## Ru on Ti's site in amorphous Ti42Si8N50, mean over sites
PBEsol on r2SCAN geometries results
remark: not checked against measurements; a learned potential made the glass; some hops don't start from their lowest state; some hops differ from the host atom's; the electronic state varies in some hops; other atoms move most in some hops; sites were chosen for an easy hop of the host's atom
activation energy offset from titanium self-diffusion by vacancy hopping (migration energy difference minus vacancy binding energy): 0.10 eV

## the gas-phase ion-pair formation e⁻ + RhCp(CO)(PH3) → RhCp(PH3)⁻ + CO⁺ + e⁻
r2SCAN-D4//ωB97X-D3(BJ) results
remark: not checked against measurements
thermodynamic energy threshold E<sub>thr</sub> at 0 K: 15.50 eV

## gas-phase reaction Al(CH3CH(CH2)CH3)2(N(CH3)2) → Al(CH3CH(CH2)CH3)(N(CH3)2) + CH3CH(CH2)CH3
a collision-limit estimate on CCSD(T)//PBE0-D3(BJ) with Lindemann falloff results
remark: not checked against measurements
common logarithm of an upper bound to k in s⁻¹ at 300 °C, N<sub>2</sub> bath gas at 100 Pa: -9.7

## N occupying the oxygen site in amorphous 1:2:1 In-Ga-Zn oxide, O position with first-shell Ga at 1.82, 1.85, 2.09 Å in the undefected host, E<sub>F</sub> at the CB minimum, (1/2)N<sub>2</sub> and (1/2)O<sub>2</sub> as energy references
DFT (r2SCAN) results
remark: a learned potential made the glass; not checked against measurements, and a related check on crystals missed; one site in one model; includes a lasting rearrangement of the glass
formation energy at charge +1: 4.43 eV

## a-In–Ga–Zn–O with cation ratio In:Ga:Zn = 2:1:2, In atom (with a share of the trapped electrons; neighbours O at 2.15, 2.19, 2.32, 2.44 and 2.61 Å; nearest metal In at 2.83 Å; 2.63 Å from the defect) at interstitial H (charge -1; as a hydroxyl; nearest metals Ga at 2.3 Å, In at 2.4 Å, In at 2.6 Å, Zn at 2.7 Å and In at 2.9 Å)
LAK on r2SCAN geometries results
remark: such values missed their lab check, which had only other elements; a learned potential made the glass; metals trap two of the electrons, and in HSE06 such forms are almost never as stable as charge +1
nuclear quadrupole interaction constant C_Q(¹¹⁵In): -394 MHz
EFG tensor asymmetry: 0.53

## ZnO (P63mc) with Ge on 2.08% of the Zn sites (8.8×10²⁰ cm⁻³), periodic array of neutral dopants, at the undoped r2SCAN lattice, no spin-orbit coupling
LAK on r2SCAN geometries results
remark: not checked against measurements; the Fermi level is uncertain
Fermi level relative to the conduction band minimum: 1.437 eV

## a free-standing (101) film of 8 cation layers cut from polar orthorhombic (Pca21) ZrO2, polar axis c, with 1 × (O replaced by NH) on each face per 37 Å² cell
PBEsol on r2SCAN+rVV10 geometries results
remark: not checked against measurements; includes the effect of the field from its faces' net charge; it may have no barrier to the lower form; only metastable
slab excess energy over the bulk crystal and isolated NH<sub>3</sub> and H<sub>2</sub>O at 0 K, divided by the combined area of both faces: 2.203 J/m2
energy with respect to the bulk monoclinic (P21/c) phase and isolated NH<sub>3</sub> and H<sub>2</sub>O molecules at 0 K: 689.6 meV per cation
substitution energy relative to the clean slab, per O replaced by NH, with NH<sub>3</sub> as reactant and H<sub>2</sub>O as by-product (negative if exothermic): 0.970 eV

## the reaction cyclo[C(CH(CH3)2)CHCHC(CH3)(O)CHCH]* → cymene* + O* on Ru(10-11), cymene: p-cymene
rev-vdW-DF2 results
remark: not checked against measurements
reaction energy E<sub>rxn</sub>, non-interacting separate adsorbates: -1.17 eV

## hydroxylated monoclinic HfO2(-111), with 2.3 terminal OH and 2.3 bridging OH per nm², band of the bend of OH bonded to Hf (one mode per cell) at the reacting site before the step OH* + EtSH → SEt* + H2O, 1.3 nm² cell
r2SCAN+rVV10 results
remark: such values missed their lab check in r2SCAN+rVV10
harmonic frequency: 690 cm-1

## adsorbed nickel cluster of 4 atoms on single-layer MoS<sub>2</sub>, most stable cluster geometry obtained, surface reaction not included
rev-vdW-DF2 results
remark: the same calculation in r2SCAN+rVV10 missed its lab check; the program warned about an electronic state
mean adsorption energy per atom relative to free atoms (positive = exothermic): 3.52 eV

## single gas-phase pair of neutral Kr and Au atoms, for the lowest-energy unrestricted determinant found
scalar-relativistic r2SCAN results
expectation value of the total spin-squared operator S² at r = 0.8 Å: 0.75
expectation value of the total spin-squared operator S² at r = 0.9 Å: 0.75
expectation value of the total spin-squared operator S² at r = 1 Å: 0.75
expectation value of the total spin-squared operator S² at r = 1.1 Å: 0.75
expectation value of the total spin-squared operator S² at r = 1.2 Å: 0.75
expectation value of the total spin-squared operator S² at r = 1.3 Å: 0.75

## B substituting for Si at the coincidence interface of C54 TiSi2(001) with Si-terminated 3C-SiC(111), substituting on the most open Si site, one solute atom per 0.59 nm², matched at 3:7 surface cells, rotated by 10.7°, SiC strained by 1.6% and 1%, with a the shortest axis and c the longest
DFT (r2SCAN) results
remark: not checked against measurements; an idealized interface, with no sites tried inside the SiC; the solute relaxes over 1 Å off that site
segregation energy from substitutional solution in the TiSi<sub>2</sub> bulk (negative when the solute is bound): -1.10 eV

## freestanding 2H-phase MoTe<sub>2</sub> monolayer with two neighboring Te vacancies in the same Te plane
hybrid DFT (HSE06) results
remark: such sites, shapes and spins missed their lab check
net spin polarization N_↑ − N_↓ in the +1 charge state: 1 μ_B
net spin polarization N_↑ − N_↓ in the 0 charge state: 0.0 μ_B

## Cu [Fm-3m], under a constant hydrostatic pressure of 8 GPa, in tension along [111], other stresses relaxed, stress and strain counted from the hydrostatic state
DFT (r2SCAN) results
remark: past the first instability in r2SCAN
[1-10] lateral strain at a longitudinal tensile strain of 27.5%: -3.6 %
[1-10] lateral strain at a longitudinal tensile strain of 30%: -3.8 %

## glassy Si<sub>4</sub>O<sub>5</sub>N<sub>2</sub>, reaction Si-N + H2O → Si-OH + H-N of one molecule with one Si-N bond, a single 1.73 Å bond taken as typical, Si under attack has 2 Si–O and 2 Si–N bonds, leaving N bridges 3 Si with angles of 107° and 129° to the attacked bond
rev-vdW-DF2 on r2SCAN+rVV10 geometries results
remark: barely checked against measurements; a learned potential made the glass; probably about 0.2 eV too low, to judge by coupled cluster on molecules; the attacked bond doesn't fully break
energy of the activated complex relative to the free gas and the bare glass: 1.31 eV

## clean TiN (100) facet, reaction RuO4 → RuO4* (between the inhibitors) at a full inhibitor layer of acetylacetone (enol) (bound by Hacac → C5H7O2* + ½ H2; 3.4 per nm²), cell footprint 1.78 nm², gas pressure set to 10 Pa
transition-state theory on optB88-vdW//r2SCAN+rVV10 results
remark: not checked against measurements; each molecule is taken to wait as the bound ion; from a constrained structure, not a true saddle; the top may be a constrained point on the way into the layer; with estimated vibrations
log10 of the reaction probability at 250 °C: -0.2

## single gas-phase pair of neutral As and Bi atoms, ΔE = E<sub>pair</sub> − ΣE_atom, lowest electronic state identified
scalar-relativistic r2SCAN results
remark: not checked against measurements
interaction energy at a separation of 0.35 Å: 9426.4 eV
interaction energy at a separation of 0.4 Å: 6519.2 eV
interaction energy at a separation of 0.45 Å: 4607.9 eV
interaction energy at a separation of 0.5 Å: 3287.7 eV
interaction energy at a separation of 0.6 Å: 1764.5 eV
interaction energy at a separation of 0.7 Å: 1023.9 eV

## hydroxylated hexagonal La<sub>2</sub>O<sub>3</sub>(0001) at a coverage of 10.0 OH per nm², reaction O-H* + MoO2Cl2 → O-MoO2Cl* + HCl (first ligand exchange), slab model with a 1.20 nm² lateral cell
RPBE//r2SCAN+rVV10 results
remark: r2SCAN+rVV10 missed its lab check on barriers; a higher saddle may lie on the way; a lower path may exist; the saddle covers only a later part of the step; the saddle may be that of another motion
E<sub>a</sub> from the start of the path: 0.97 eV
E<sub>TS</sub> − E(separated reactants): -0.74 eV
reverse activation energy from an intermediate: -0.20 eV
overall energy barrier including desorption (largest rise from any state to a later one): 1.17 eV

## rupture of the silicon–oxygen bond of the low-k organosilicate model compound Si(CH<sub>3</sub>)<sub>3</sub>-OSiH<sub>3</sub> by the HF<sub>2</sub>⁻ anion in an aqueous medium, explicit solvation by 3 further H2O, 1 mol dm⁻³ etchant, by an associative mechanism
B3LYP-D4/C-PCM results
remark: this method missed its lab check
ΔG(lower → upper point) at T = 25 °C using the barrier-determining pair from ωB97M-V: 97.0 kJ mol⁻¹

## beta-Ga2O3 [C2/m], C on O's site, in its lowest form at each charge
DD-r2SCAN results
remark: not checked against measurements
charge-state +4 relaxation volume, Fermi level pinned to the valence band edge: 9.7 Å³
relaxation volume for q = +4, E<sub>F</sub> at the CBM: 38.4 Å³
change in formation energy per unit tensile biaxial strain in the (001) plane for charge state +4 with the Fermi level at the valence band maximum: -116 meV/%
strain sensitivity of the charged-state formation energy at the VBM, q = +4, uniaxial tensile stress along [100], signed per unit tensile strain: -53 meV/%

## a-In–Ga–Zn–O with cation ratio In:Ga:Zn = 4:2:3, In atom (bonded to 5 O; 3.83 Å from the defect) at interstitial H (charge +1; as a hydroxyl; nearest metals Zn at 2.5 Å, In at 2.6 Å, In at 2.9 Å, In at 3.1 Å and Ga at 3.2 Å)
HSE06 on r2SCAN geometries results
remark: such values missed their lab check, which had only other elements; a learned potential made the glass
nuclear quadrupole interaction constant C_Q(¹¹⁵In): 268 MHz

## Si0.5Ge0.5(100), with OH on each dimer's Si and H on its Ge, on alternate sides of the row, etch step (*Ge)(*GeH)(*Si)Si(OH) + HF(g) + H2O(g) → (*GeH)(*Si)SiF(OH) + *GeH + H2O(g) (HF breaking the Si-Ge back bond, with H2O as the proton's relay), at the Si that starts bonded to O at 1.66, Si at 2.36, Ge at 2.39 and Ge at 2.47 Å, whose 2.39 Å bond breaks, 1.22 nm² cell
transition-state theory on r2SCAN+rVV10 results
remark: this method missed its lab check on barriers; one random arrangement of the alloy
log base 10 of the per-second reaction rate constant of the adsorbed species at 25 °C: -15.7
log base 10 of the per-second reaction rate constant of the adsorbed species at 250 °C: -3.6
log base 10 of the per-second reaction rate constant of the adsorbed species at 600 °C: 2.9

## clean CoSi<sub>2</sub>(111) surface with Si–Co–Si trilayer termination, reacted Ta(NMe2)5 (split into C8H24N4Ta (on Co and Si) and C2H6N (on Si)), adsorbate coverage of 0.91 per nm²
r2SCAN on r2SCAN+rVV10 geometries results
remark: other products may be lower
WF after adsorption: 3.17 eV

## low-density a-InGaZnO<sub>4</sub> (ρ = 5.53 g/cm³), O atom (bonded to 3 In and 1 Zn; 3.61 Å from the defect) at interstitial H (charge +1; as a hydroxyl; nearest metals In at 2.6 Å, Zn at 2.7 Å, In at 2.8 Å, Ga at 3.0 Å and In at 3.1 Å)
LAK on r2SCAN geometries results
remark: such values missed their lab check; a learned potential made the glass
C_Q (e²qQ/h) of ¹⁷O: 2.54 MHz

## amorphous Si<sub>3</sub>N<sub>4</sub> film surface with NH<sub>2</sub> and NH site densities of 4.3 and 4.3 nm⁻², respectively, reaction [C2H2N3]* + Ru(EtCp)2 → EtCp* + [C2H2N3]Ru(EtCp) (Ru(EtCp)2 = bis(ethylcyclopentadienyl)ruthenium) at a full inhibitor layer of 1,2,4-triazole (bound by triazole + NH2* → C2H2N3* + NH3; 3.4 per nm²), 1.16 nm² of surface per supercell
ωB97M-V//r2SCAN+rVV10 results
remark: not checked against measurements; from a constrained structure, not a true saddle; its edge-sharing tetrahedra may be unusually reactive; one patch of a glass that a learned potential made; the slab has a lower form
energy of the transition state with respect to the separated reactants: 4.19 eV
energy barrier with respect to the adsorbed state: 5.20 eV

## the transition state of the gas-phase silylation Ir(MeCp)(chd) + SiH4 → Ir(SiH3)(chd) + MeCpH, singlet path; MeCpH: 1-methylcyclopentadiene, chd: 1,3-cyclohexadiene
ωB97X-D3(BJ) results
H-C distance (forming bond): 1.64 Å
H–C Mayer bond order (forming bond): 0.35

## BBB adsorbed on the Si-terminated C54 TiSi<sub>2</sub>(111) surface
r2SCAN+rVV10//rev-vdW-DF2 results
remark: the same calculation in rev-vdW-DF2 missed its lab check; the surface itself rearranges
formation energy relative to BH<sub>3</sub>(g) and H<sub>2</sub>(g): -1.96 eV

## a-In–Ga–Zn–O with cation ratio In:Ga:Zn = 2:1:3, O atom (bonded to 2 In and 1 Zn; 3.88 Å from the defect) at interstitial H (charge -1; as a hydroxyl; nearest metals Zn at 2.3 Å, Zn at 2.4 Å, Zn at 2.5 Å, In at 2.5 Å and Zn at 2.7 Å)
DFT (r2SCAN) results
remark: such values missed their lab check; a learned potential made the glass; it may ionize in a larger cell; metals trap two of the electrons, and in HSE06 such forms are almost never as stable as charge +1; includes a lasting rearrangement of the glass
C_Q (e²qQ/h) of ¹⁷O: 5.61 MHz
EFG tensor asymmetry: 0.33

## Be-doped wurtzite GaN with 18.8% cation substitution and compensating N vacancies on 6.25% of N sites, single-domain, fully relaxed Ga<sub>39</sub>Be<sub>9</sub>N<sub>45</sub> supercell, one special quasi-random structure
DFT (LDA) results
remark: not checked against measurements
elastic tensor component C<sub>11</sub>: 316 GPa
elastic tensor component C<sub>12</sub>: 123 GPa
elastic tensor component C<sub>13</sub>: 94 GPa
elastic tensor component C<sub>33</sub>: 354 GPa
elastic tensor component C<sub>44</sub>: 82 GPa

## the gas-phase reaction AlCpMe2 → AlMe2 + Cp
ωB97M-V//PBE0-D3(BJ) results
remark: not checked against measurements
bond dissociation energy at 298 K (as an enthalpy): 347.0 kJ mol⁻¹
Δ<sub>r</sub>G (298 K, 1 bar): 292 kJ mol⁻¹
Δ<sub>r</sub>G (500 K, 1 bar): 254 kJ mol⁻¹
Δ<sub>r</sub>G (700 K, 1 bar): 216 kJ mol⁻¹

## BaCuP [P6<sub>3</sub>/mmc], cell and coordinates from the r²SCAN meta-GGA
HSE06 + Boltzmann transport with a constant mean free path results
remark: not checked against measurements; its Fermi surface is small, so slight doping could change this greatly
orbital contribution to the transverse MR ratio (3-axis avg., B·λ = 100 T·nm): 6.9 %
orbital contribution to the transverse MR ratio (3-axis avg., B·λ = 1000 T·nm): 410 %
relative resistivity change from orbital motion in a longitudinal magnetic field, averaged over three axes at Bℓ = 100 T nm: 0.16 %
relative resistivity change from orbital motion in a longitudinal magnetic field, averaged over three axes at Bℓ = 1000 T nm: 1.6 %

## gas-phase reaction WF5 + SiH4 → WHF4 + SiH3F
PBE0-D3(BJ) results
remark: not checked against measurements
ΔH^‡ at 298 K for one step, referenced to isolated reactants: 32.1 kJ mol⁻¹
entropy of activation at 298 K and 1 bar (elementary step, from separated reactants): -156 J/(mol K)